Task: estimate the DFT (r2SCAN) result for ZrTa₃Ga₂ (Fmm2).
Answer: atomic volume 17.5 Å^3/atom

Measurements on NbCo2Ga (Fm-3m) find a saturation moment per atom of 0.347 μB (L2_1).
Q: What does DFT (PBEsol) give for Heusler NbCo₂Ga?
A: The magnetization M is 0.50 Bohr magnetons per atom.

Task: estimate the DFT (LDA) result for Ta₄NiP(101) (P4/mcc) (7.6 Å film) (remark: doubtful: it includes the strain energy of another functional's geometry).
Answer: surface formation energy 3.12 J/m2

Task: estimate the hybrid DFT (HSE06) result for Sr₄Ru₂CoNiSi₄ (I4̄2m).
Answer: mean density of states in a window of roughly ±0.4 eV centred on EF 0.442 states/eV per atom, Hill shear modulus 31.97 GPa, VRH-averaged elastic modulus E 75.38 GPa, Γ-point frequency of the computational cell's topmost phonon branch 436.7 cm-1, energy of mixing ΔE_mix (reference states: Sr₂RuCoSi₂ and Sr₂RuNiSi₂, both in space group P4̄m2) -1.088 meV per atom and ν (Hill average) 0.179

Q: What does r2SCAN+D3(BJ) give for B replacing Si in reidite (ZrSiO₄) (1 in 10) (remark: doubtful: it includes the strain energy of another functional's geometry)?
A: The ΔE_sub is 4.71 eV.

Q: What does BEEF-vdW give for the (110) surface of Cs2TaF2Br4 (C2/m) (18.3 Å film)?
A: The mean density of states in a window of roughly ±0.2 eV centred on EF is 0.552 states/eV per atom.

Task: estimate the r2SCAN+rVV10 result for Sc₃Cu₄Sn₂ (P31m).
Answer: mean density of states in a window of roughly ±0.4 eV centred on EF 0.539 states/eV per atom

Q: What does DFT (r2SCAN) give for BaCa₃Pd(101̄0) (P6₃/mmc) (21.1 Å film)?
A: The surface formation energy is 0.39 J/m2.

Task: estimate the hybrid DFT (HSE06) result for TiTa₂WN₄(112̄0) (P3m1) (7.2 Å film).
Answer: work function φ 4.51 eV

Q: What does DFT (r2SCAN) give for Hf₂InB₂(110) (Cmmm) (9.1 Å film)?
A: The avg. NN distance rNN is 2.265 Å, the extent of the slab's atomic coordinates along the surface normal is 8.164 Å and the smallest interatomic separation is 1.697 Å.

Task: estimate the DFT (r2SCAN) result for a neutral As vacancy (site 2 of 2) in In5As3S3 (Pm) (33-atom cell, from the pure elements).
Answer: formation enthalpy 2.73 eV

Task: estimate the hybrid DFT (HSE06) result for GaAl₂As₂Sb(010) (Imm2) (12.4 Å film).
Answer: electron affinity (EA) 3.90 eV

Task: estimate the DFT (r2SCAN) result for Zn replacing Co in CoOsF₆ (R3̄) (1 in 4) (remark: doubtful: two programs disagree under PBEsol).
Answer: total spin moment ms of the cell 17 μ_B

Q: What does hybrid DFT (HSE06) give for WCo₅(101̄0) (P6̄2m) (3.8 Å film)?
A: The theoretical Eg is 0.00 eV.

Task: estimate the DFT (r2SCAN) result for Nb replacing Ca in triclinic CaGe₂O₅ (16.7% Nb).
Answer: cell length a 5.441 Å, b-axis length 5.530 Å, unit-cell edge length c 6.942 Å and relative change in mean atomic volume 1.059 %

Task: estimate the DFT (r2SCAN) result for GeC₃ (P4̄m2) (remark: doubtful: the cell and its end members may not have kept one structure).
Answer: mixing energy relative to C and Ge in the Fd3̄m structure 823.6 meV per atom

Q: What does DFT (PBEsol) give for the (001) surface of AuIn (Cmcm) (10.7 Å film)?
A: The surface formation energy is 0.92 J/m2.

Q: What does DFT (PBEsol) give for Au substituting for Rh in HfRh2Zn (Fm-3m) (1 in 16)?
A: The mean density of states in a window of roughly ±0.4 eV centred on EF is 0.418 states/eV per atom.

Q: What does HISS give for In₇Sn₅ (Pmm2)?
A: The mean density of states in a window of roughly ±0.4 eV centred on EF is 0.406 states/eV per atom.

Q: What does DFT (r2SCAN) give for SrBi₂TiO₆ (R3)?
A: The cell length a is 5.907 Å and the unit-cell edge length c is 14.80 Å.

Q: What does r2SCAN+rVV10 give for Co5NiCu (R3m)?
A: The magnetization M is 1.41 Bohr magnetons per atom.

Task: estimate the DFT (r2SCAN) result for the neutral In vacancy in Hg₂InAlCl₄ (Cm) (32-atom cell).
Answer: average outward movement of the atoms coordinating the defect site 0.051 Å and largest host-atom relaxation distance 0.230 Å

Task: estimate the DFT (PBEsol) result for chalcopyrite AgInS2 (I-42d).
Answer: Hill shear modulus 16.28 GPa, VRH-averaged elastic modulus E 44.97 GPa, elastic stiffness coefficient c11 75.54 GPa, elastic stiffness coefficient c12 57.24 GPa, elastic stiffness coefficient c13 56.81 GPa and elastic stiffness coefficient c33 75.18 GPa

Task: estimate the BLYP result for Pb replacing Al (site 3 of 4) in ScHf₃Al₈ (P3m1) (1 in 24) (remark: doubtful: it includes the strain energy of another functional's geometry).
Answer: ΔE_sub 2.28 eV

Q: What does hybrid DFT (HSE06) give for Pd₃Te₂(010) (Ibam) (5.5 Å film)?
A: The mean density of states in a window of roughly ±0.2 eV centred on EF is 0.553 states/eV per atom.

Task: estimate the hybrid DFT (HSE06) result for FrCs₃CuBr₃ (Amm2).
Answer: atomic volume 51.4 Å^3/atom

Experiment gives Hf3N4 (I-43d) a band gap of 1.8 eV (cubic (c-Hf3N4)).
Q: What does hybrid DFT (HSE06) give for cubic Hf3N4 (I-43d)?
A: The theoretical largest energy gap near the Fermi level is 1.946 eV and the theoretical gap between the highest occupied and lowest unoccupied levels is 1.946 eV.

Q: What does DFT (LDA) give for ScPdGa(001) (Pnma) (11.2 Å film)?
A: The work function φ is 4.49 eV.

Task: estimate the hybrid DFT (HSE06) result for the neutral As self-interstitial in Sr₂Cu₄GeAs₃ (P4̄m2) (30-atom cell, from the pure elements) (remark: doubtful: it includes the strain energy of another functional's geometry).
Answer: formation enthalpy 3.27 eV

Q: What does HISS give for the neutral Cu vacancy in Pd₃Au₄Cu (C2/m) (32-atom cell) (remark: doubtful: the average over energy may be far from the value at the Fermi level itself, and can even change the other way)?
A: The mean density of states in a window of roughly ±0.4 eV centred on EF is 0.233 states/eV per atom.

Task: estimate the DFT (r2SCAN) result for the (010) surface of Sc7Rh2Se2 (Imm2) (21.0 Å film).
Answer: mean density of states in a window of roughly ±0.2 eV centred on EF 0.802 states/eV per atom

Q: What does DFT (r2SCAN) give for Au replacing Ge (site 1 of 3) in IrGe₄ (P3₁21) (1 in 24)?
A: The mean density of states in a window of roughly ±0.4 eV centred on EF is 0.255 states/eV per atom.